First-principles data

compound, system, theory, remark, result
2×1-reconstructed (100) face of germanium with one hydrogen atom chemisorbed on every dimer atom, "band of the C-C stretch of CH3 bonded to C (mixed with the rock of CH3 bonded to C; the higher in wavenumber of 2 such; one mode per cell) at the reacting site after the step Ge-H* + Hf(NEtMe)4 → Ge-Hf(NEtMe)3* + HNEtMe, lateral cell size 1.3 nm²", DFT-PBEsol, not checked against measurements; the product may have lower forms, absolute IR intensity A per cell (E-field perpendicular to the surface) 0.4 km/mol
α-cristobalite SiO2(101) with 4.9 single silanols per nm², "band of the O-H stretch of OH bonded to Si (2 modes per cell) at the reacting site after the step Ga-O-H* + HfCl4 → Ga-O-HfCl3* + HCl (earlier: GaMe3 binds at O-H and loses Me as CH4, then H2O replaces the grafted group's Me with OH, releasing CH4 (twice)), 1.6 nm² cell", DFT-PBEsol, "not checked against measurements; another conformer than in r2SCAN+rVV10; the product may have lower forms; rough, from few k-points", "infrared band strength per cell, summed over the two in-plane axes 630 km/mol"
otherwise H-covered Si(110), "band of the wag of SiH2 bonded to C and Ge (mixed with the rock of CH3 bonded to Si; Si-C stretch of CH3 bonded to Si; one mode per cell) at the reacting site after the step SiH3CH3(g) → SiH2CH3* + H* (at two bonded surface atoms (bare Ge and bare Ge)), 1.3 nm² cell", r2SCAN+rVV10, not checked against measurements; the product may have lower forms, absolute IR intensity A per cell (E-field perpendicular to the surface) 4.4 km/mol
amorphous InGaZnO4 with 6.9 OH per nm², "band of the bend of OH bonded to Ga and In (mixed with the bend of OH bonded to two Zn; the 3rd highest in wavenumber of 4 such; one mode per cell) at the reacting site after the step O-H* + O-WF5* → (O)2WF4* + HF (earlier: WF6 binds at O-H and loses F as HF), 1.2 nm² cell", DFT-PBEsol, "not checked against measurements; one small patch, and a learned potential made the glass; the product may have lower forms; rough, from few k-points", "infrared band strength per cell, summed over the two in-plane axes 40 km/mol"
hydroxylated (-111) surface of monoclinic ZrO2 with 4.5 bridging OH groups per nm², "band of the Hf-O stretch of O bonded to Hf and Zr (one mode per cell) at the reacting site after the step O-HfCl3* + H2O → O-HfCl2(OH)* + HCl (earlier: HfCl4 binds at O-H and loses Cl as HCl), lateral cell size 1.3 nm²", DFT-PBEsol, "not checked against measurements; the product may have lower forms; rough, from few k-points", "infrared band strength per cell, summed over the two in-plane axes 320 km/mol"
β-phase Si3N4 (0001) surface with areal densities of 6.0 NH2/nm² and 6.0 NH/nm², "band of the skeletal bend at CH bonded to two C and Ru (mixed with the antisymmetric Ru-C stretch of CH bonded to two C and Ru; the lower in wavenumber of 2 such; 2 modes per cell) at the reacting site after the step N-H* + RuCp2 → N-Ru(C5H5)* + CpH, lateral cell size 1.5 nm²", DFT-PBEsol, "not checked against measurements; the product may have lower forms; rough, from few k-points", "infrared band strength per cell, summed over the two in-plane axes 9.9 km/mol"
bare Ir(111) surface, "band of the rock of CH3 bonded to C (mixed with the wag of CH2 bonded to C and Ir; the 2nd highest in wavenumber of 3 such; 2 modes per cell) at the reacting site after the step ZnEt* → Zn* + Et* (earlier: ZnEt2 dissociates at its bond to Et), lateral cell size 1.0 nm²", DFT-PBEsol, not checked against measurements; the product may have lower forms, absolute IR intensity A per cell (E-field perpendicular to the surface) 2.1 km/mol
bare Ru(0001) surface, "band of the rock of CH3 bonded to C (mixed with the twist of CH2 bonded to C and Zn; wag of CH2 bonded to C and Zn; the 4th highest in wavenumber of 4 such; 2 modes per cell) at the reacting site before the step ZnEt* → Zn* + Et* (earlier: ZnEt2 dissociates at its bond to Et), lateral cell size 1.0 nm²", rev-vdW-DF2, not checked against measurements, absolute IR intensity A per cell (E-field perpendicular to the surface) 0.6 km/mol
bare Rh(111), "band of the umbrella of CH3 bonded to two Rh (mixed with the antisymmetric deformation of CH3 bonded to two Rh; one mode per cell) at the reacting site after the step AlMe3 → AlMe2* + Me*, 1.0 nm² cell", r2SCAN+rVV10, not checked against measurements; the product may have lower forms, absolute IR intensity A per cell (E-field perpendicular to the surface) 1.0 km/mol
"Si0.5Ge0.5(100), dimers OH-terminated on Si and H-terminated on Ge, alternating sides along the row", "band of the O-H stretch of weakly hydrogen-bonded OH bonded to Si (2 modes per cell) at the reacting site after the step O-H* + HfCl4 → O-HfCl3* + HCl, lateral cell size 1.2 nm²", DFT-PBEsol, not checked against measurements; one random arrangement of the alloy; the product may have lower forms, absolute IR intensity A per cell (E-field perpendicular to the surface) 84 km/mol
(-111) facet of monoclinic HfO2 hydroxylated to 2.3 terminal and 2.3 bridging OH sites per nm², "band of the O-H stretch of hydrogen-bonded OH bonded to two Hf (the 3rd highest in wavenumber of 3 such; one mode per cell) at the reacting site after the step O-H* + TaCl5 → O-TaCl4* + HCl, lateral cell size 1.3 nm²", r2SCAN+rVV10, not checked against measurements; the product may have lower forms, absolute IR intensity A per cell (E-field perpendicular to the surface) 25 km/mol
clean β-Ga2O3(010) slab, "band of the antisymmetric Si-C stretch of CH3 bonded to Si (mixed with the rock of CH3 bonded to Si; one mode per cell) at the reacting site after the step SiMe3(NMe2) → SiMe3* + NMe2*, lateral cell size 1.4 nm²", r2SCAN+rVV10, not checked against measurements; the product may have lower forms, absolute IR intensity A per cell (E-field perpendicular to the surface) 0.8 km/mol
bare Cu(110) surface, "band of the antisymmetric C-H stretch of CH3 bonded to N (4 modes per cell) at the reacting site after the step SiMe3(NMe2) → SiMe3* + NMe2*, lateral cell size 1.1 nm²", rev-vdW-DF2, not checked against measurements; the product may have lower forms, absolute IR intensity A per cell (E-field perpendicular to the surface) 27 km/mol
clean 2×1-reconstructed Si0.25Ge0.75(001) surface, "band of the antisymmetric deformation of CH3 bonded to Si (2 modes per cell) at the reacting site after the step SiH3CH3(g) → SiH2CH3* + H* (at the two atoms of one dimer (bare Si and bare Si)), lateral cell size 2.5 nm²", DFT-PBEsol, not checked against measurements; the product may have lower forms, absolute IR intensity A per cell (E-field perpendicular to the surface) 4.4 km/mol
4H-SiC(0001) with one Si–OH bond at every outermost Si atom, "band of the O-H stretch of hydrogen-bonded OH bonded to Si (11 modes per cell) at the reacting site before the step O-H* + HfCl4 → O-HfCl3* + HCl, lateral cell size 1.0 nm²", rev-vdW-DF2, not checked against measurements; an idealized termination, absolute IR intensity A per cell (E-field perpendicular to the surface) 110 km/mol